First-principles data

compound & symmetry & case & functional & remark & result \\
\hline
Zn2Sn2PAs3 & C2 & Cd substituting for Zn, 1 in 12 & HISS & - & calculated widest gap near the Fermi level 1.315 eV; calculated gap between filled and empty levels 1.315 eV \\
Ga3BN2P2 & P3m1 & neutral B vacancy, 32-atom cell, from the pure elements & DFT (LDA) & doubtful: it includes the strain energy of another functional's geometry & formation energy 2.97 eV \\
Sr2CeO4 & Pbam & (100) surface, 6.1 Å film & hybrid DFT (HSE06) & - & calculated band gap 2.96 eV \\
orthorhombic indium gallium aluminum arsenide (In$_2$GaAl$_2$As$_5$) & Imm2, no. 44 & (010)-oriented surface, 4.1 Å thin film & hybrid DFT (HSE06) & - & calculated band gap 2.15 eV \\
rhombohedral intermetallic Ru$_2$Pt$_3$ & R$\bar{3}$m, no. 166 & - & DFT (r2SCAN) & - & density of states within about 0.4 eV of the Fermi level 1.019 states/eV per atom \\
tetragonal intermetallic Sc$_6$RuCo (100) surface & I4/mmm, no. 139 & 11.1 Å thin film & hybrid DFT (HSE06) & - & calculated band gap 0.00 eV \\
tetragonal molybdenum ruthenium silicide (MoRu$_3$Si$_2$) & P4/mmm, no. 123 & Co replacing Ru (Co$_{\mathrm{Ru}}$) (13-fold site), 1 out of 12 & GAM & doubtful: it includes the strain energy of another functional's geometry & substitution energy 0.67 eV \\
cubic intermetallic Nb$_6$RuIn & Pm$\bar{3}$, no. 200 & Ir replacing Ru (Ir$_{\mathrm{Ru}}$), 1 out of 4 & DFT-PBEsol & - & density of states within about 0.4 eV of the Fermi level 0.817 states/eV per atom \\
δ′-niobium nitride & - & B replacing N (B$_{\mathrm{N}}$), 1 out of 18 & DFT (r2SCAN) & - & substitution energy 1.97 eV \\
rhombohedral hafnium tin selenide (HfSn$_2$Se$_6$) & R$\bar{3}$, no. 148 & two-dimensional structure, number of layers: 2 & HISS & - & calculated smallest direct gap 1.576 eV \\
tetragonal intermetallic MgNi$_2$In & P4/mmm, no. 123 & Li replacing Mg (Li$_{\mathrm{Mg}}$), 1 out of 8 & r²SCAN+SOC & - & substitution energy 0.40 eV \\
intermetallic SrPtIn & - & film, in (001) orientation,, ~14 Å thick, indexed on the ordered crystal's axes, outermost Pt replaced by Cu & DFT (r2SCAN) & - & density of states within about 0.2 eV of the Fermi level 0.526 states/eV per atom \\
cubic intermetallic Nb$_2$CrMn & Fm$\bar{3}$m, no. 225 & neutral antisite Nb on the Cr sublattice (Nb$_{\mathrm{Cr}}$), simulation box of 32 atoms & DFT (r2SCAN) & - & density of states within about 0.4 eV of the Fermi level 0.775 states/eV per atom \\
andalusite (Al$_2$SiO$_5$) & - & Cr replacing Al (Cr$_{\mathrm{Al}}$) (6-fold site), 1 out of 8 & DFT (r2SCAN) & - & net spin moment of the cell 3 μB; largest spin moment on one atom 2.503 μB \\
rhombohedral CoBaSe$_2$O$_8$ & R$\bar{3}$, no. 148 & S replacing O (S$_{\mathrm{O}}$) (4-fold site), 1 out of 24 & DFT (r2SCAN) & - & lattice constant a 5.102 Å; lattice constant c 22.79 Å; mean distance from the doped site to its nearest neighbour 2.103 Å; change in volume per atom 4.253 % \\
K3BiAs6Se12 & P-3 & neutral As vacancy, 44-atom cell & DFT (r2SCAN) & - & mean outward shift of the defect site's first shell of neighbours -0.373 Å; largest shift of a host atom 1.616 Å \\
chalcopyrite copper aluminum diselenide & - & Ta replacing Cu (Ta$_{\mathrm{Cu}}$), 1 out of 8 & DFT (r2SCAN) & - & lattice constant a 5.647 Å; lattice constant c 11.04 Å; mean distance from the doped site to its 4 nearest neighbours 2.573 Å; change in volume per atom 1.835 % \\
In5Bi & R32 & - & DFT-PBEsol & - & formation energy 0.02 eV per atom \\
orthorhombic strontium iridium copper silicide (Sr$_2$Ir$_2$CuSi$_3$) & Amm2, no. 38 & (010)-oriented surface, 8.4 Å thin film & hybrid DFT (HSE06) & - & work function 3.54 eV \\
TaFePt14 & P4/mmm & neutral O interstitial, 32-atom cell, from the pure elements & vdW-DF2 & doubtful: it includes the strain energy of another functional's geometry & formation energy 3.57 eV \\
PdLaGe$_2$Si & - & film, in (100) orientation,, around 11 Å in thickness, indices relative to the ordered structure's axes & rev-vdW-DF2 & - & density of states within about 0.2 eV of the Fermi level 0.402 states/eV per atom \\
monoclinic intermetallic Co$_4$Ni (100) surface & C2/m, no. 12 & 10.6 Å thin film & PBEsol+SOC & - & net magnetic moment 1.47 μB per atom \\
tetragonal intermetallic LaZnAl & P4/nmm, no. 129 & Y replacing La (Y$_{\mathrm{La}}$), Y doping level: 25% & r²SCAN+SOC & - & density of states within about 0.4 eV of the Fermi level 0.736 states/eV per atom \\
Sr4Zn3Ga & Pmm2 & - & DFT (r2SCAN) & - & density of states within about 0.4 eV of the Fermi level 0.760 states/eV per atom \\
triclinic Ga$_6$InAlTe$_4$Se$_4$ & P1, no. 1 & - & HSE06+D3 & - & volume 28.7 Å³ per atom \\
wolframite indium niobate (010) surface & - & 17.4 Å thin film & r²SCAN+SOC & - & surface energy 0.90 J/m² \\
monoclinic PtTiS$_3$O & Cm, no. 8 & - & DFT (r2SCAN) & - & density of states within about 0.4 eV of the Fermi level 0.382 states/eV per atom \\
cubic scandium iridium germanide (Sc$_4$Ir$_7$Ge$_6$) & Im$\bar{3}$m, no. 229 & Ag replacing Ir (Ag$_{\mathrm{Ir}}$) (6-fold site), Ag doping level: 14.3% & DFT-PBEsol & - & density of states within about 0.4 eV of the Fermi level 0.407 states/eV per atom \\
trigonal MoTa$_2$Se$_4$Te$_2$ & P3m1, no. 156 & neutral Se-site vacancy (V$_{\mathrm{Se}}$) (site 1 of 4), 36-atom supercell, elemental reference states & hybrid DFT (HSE06) & doubtful: it includes the strain energy of another functional's geometry & formation energy 2.11 eV \\
monoclinic Nb$_4$Ta$_4$AsP$_7$ & Cm, no. 8 & - & DFT-PBEsol & - & density of states within about 0.4 eV of the Fermi level 0.209 states/eV per atom \\
trigonal Pb$_6$S$_2$Se$_3$Te & P3m1, no. 156 & neutral Pb-site vacancy (V$_{\mathrm{Pb}}$) (site 6 of 6), 36-atom supercell, elemental reference states & hybrid DFT (HSE06) & doubtful: it includes the strain energy of another functional's geometry & formation energy 2.52 eV \\
tetragonal intermetallic VCo$_8$ & I4/mmm, no. 139 & - & r²SCAN+rVV10 & doubtful & density of states within about 0.4 eV of the Fermi level 0.815 states/eV per atom; spin polarisation near the Fermi level -60.63 %; largest spin moment on one atom 1.762 μB \\